First-principles data

Q: What does DFT (r2SCAN) give for the (1 0 0) surface of cubic VBaO3 (top layer half a layer of VO2, then BaO)?
A: The E_surf is 1.2 J m⁻².